## (100)-oriented Zn2Zr4S surface [C2/m], 13.3 Å film
r2SCAN meta-GGA results
density of states within about 0.2 eV of the Fermi level: 1.056 states/eV per atom

## Ir2Rh [P-3m1]
optB88-vdW results
density of states within about 0.2 eV of the Fermi level: 1.020 states/eV per atom
mean Fermi velocity: 6.160 10⁵ m/s

## Pt2NiAg [P4/mmm]
r2SCAN-L results
density of states within about 0.2 eV of the Fermi level: 0.807 states/eV per atom
mean Fermi velocity: 4.012 10⁵ m/s
spin polarisation near the Fermi level: -48.00 %
largest spin moment on one atom: 0.879 μB

## RuIr4 [I4/m], (100) surface, 6.0 Å film
HSE06 hybrid DFT results
density of states within about 0.2 eV of the Fermi level: 0.990 states/eV per atom

## Nb3Au2, (110) film, about 10 Å thick
r2SCAN meta-GGA results
density of states within about 0.2 eV of the Fermi level: 0.703 states/eV per atom

## (010)-oriented AlCuAg surface [P2_1/m], 8.8 Å film
optPBE-vdW results
remark: doubtful
density of states within about 0.2 eV of the Fermi level: 0.345 states/eV per atom

## (100)-oriented NbTiSi4 surface [C2/m], 6.8 Å film
HSE12s results
density of states within about 0.2 eV of the Fermi level: 0.421 states/eV per atom

## (100)-oriented InAg3Ca surface [I4mm], 10.3 Å film
rev-vdW-DF2 results
density of states within about 0.2 eV of the Fermi level: 0.508 states/eV per atom

## AgIr2Mg3, (110)-oriented slab, about 11 Å thick (on the ordered crystal's own axes), with Pd for the outermost Ag
r2SCAN meta-GGA results
density of states within about 0.2 eV of the Fermi level: 0.418 states/eV per atom

## (11-20)-oriented Nb2C surface [P-3m1], 7.8 Å film
optB88-vdW results
density of states within about 0.2 eV of the Fermi level: 0.616 states/eV per atom

## (001)-oriented Sn2Co4ScGe4 surface [I-42m], 8.3 Å film
DFT (PBEsol) results
density of states within about 0.2 eV of the Fermi level: 0.609 states/eV per atom

## Ta4C2SbAs [P-6m2], (11-20) surface, 6.6 Å film
DFT (PBEsol) results
density of states within about 0.2 eV of the Fermi level: 0.602 states/eV per atom

## (110)-oriented ZnRh3Nb2 surface [P4/mmm], 8.1 Å film
DFT (PBEsol) results
density of states within about 0.2 eV of the Fermi level: 0.874 states/eV per atom

## (010)-oriented InWO4 surface [P2_1/c], 7.2 Å film
v2-sregTM results
density of states within about 0.2 eV of the Fermi level: 0.384 states/eV per atom

## (110)-oriented Mn2TaSi surface [Fm-3m], 8.2 Å film
optB86b-vdW results
density of states within about 0.2 eV of the Fermi level: 0.736 states/eV per atom
spin polarisation near the Fermi level: -23.47 %
largest spin moment on one atom: 1.699 μB

## W8V [I4/mmm]
HSEsol results
density of states within about 0.2 eV of the Fermi level: 0.306 states/eV per atom

## LaPtGa3 [I4mm], (100) surface, 10.8 Å film
DFT (PBEsol) results
density of states within about 0.2 eV of the Fermi level: 0.590 states/eV per atom

## ScNi [Pm-3m], (110) surface, 8.8 Å film
r2SCAN meta-GGA results
density of states within about 0.2 eV of the Fermi level: 0.560 states/eV per atom

## (100)-oriented AlAu surface [Pnma], 15.5 Å film
rVV10 results
density of states within about 0.2 eV of the Fermi level: 0.316 states/eV per atom

## (10-11)-oriented In2Li3 surface [R-3m], 7.8 Å film
AM05 results
density of states within about 0.2 eV of the Fermi level: 0.422 states/eV per atom

## (100)-oriented SnAgBa surface [P4/nmm], 12.2 Å film
PBEsol+SOC results
remark: doubtful
density of states within about 0.2 eV of the Fermi level: 0.558 states/eV per atom

## (110)-oriented AlRu2Ta3 surface [P4/mmm], 4.2 Å film
vdW-DF-C09 results
density of states within about 0.2 eV of the Fermi level: 1.072 states/eV per atom

## AlGa2Sr2 [C2/m]
SOGGA results
density of states within about 0.2 eV of the Fermi level: 0.552 states/eV per atom

## (11-20)-oriented In5P4As surface [R-3m], 7.7 Å film
DFT-LDA results
remark: doubtful
density of states within about 0.2 eV of the Fermi level: 0.390 states/eV per atom

## Zn2Ca2SiGe [P-6m2]
DFT (PBEsol) results
density of states within about 0.2 eV of the Fermi level: 0.223 states/eV per atom
shear modulus (Hill average): 44.32 GPa
Young's modulus (Hill average): 105.6 GPa
elastic constant C11: 157.7 GPa
elastic constant C12: 34.64 GPa
elastic constant C13: 31.70 GPa

## (110)-oriented Al2CoFe surface [Fm-3m], 4.0 Å film
PBEsol+SOC results
density of states within about 0.2 eV of the Fermi level: 1.104 states/eV per atom
largest spin moment on one atom: 2.038 μB
largest orbital moment on one atom, in size: 0.083 μB

## (100)-oriented CuRbCl3 surface [I4/mcm], 7.0 Å film
r2SCAN meta-GGA results
remark: doubtful: the k-mesh, or the interpolation on it, may be too coarse
density of states within about 0.2 eV of the Fermi level: 0.059 states/eV per atom

## (110)-oriented Al2CoTa surface [P4/mmm], 8.0 Å film
DFT-LDA results
density of states within about 0.2 eV of the Fermi level: 0.718 states/eV per atom
spin polarisation near the Fermi level: -2.46 %
largest spin moment on one atom: 0.329 μB

## (110)-oriented IrCrTi2 surface [Fm-3m], 4.3 Å film
DFT (PBEsol) results
density of states within about 0.2 eV of the Fermi level: 1.372 states/eV per atom
spin polarisation near the Fermi level: -29.14 %
largest spin moment on one atom: 2.445 μB

## GaSc3, (10-10)-oriented slab, about 11 Å thick, with Ti for the outermost Sc
HSE12s results
density of states within about 0.2 eV of the Fermi level: 0.453 states/eV per atom
spin polarisation near the Fermi level: -17.48 %
largest spin moment on one atom: 1.798 μB

## (10-10)-oriented Pt2Si3 surface [P6_3/mmc], 13.5 Å film
r2SCAN meta-GGA results
density of states within about 0.2 eV of the Fermi level: 0.387 states/eV per atom

## (10-10)-oriented ZrSc2O surface [P6_3/mmc], 8.2 Å film
DFT (PBEsol) results
density of states within about 0.2 eV of the Fermi level: 1.141 states/eV per atom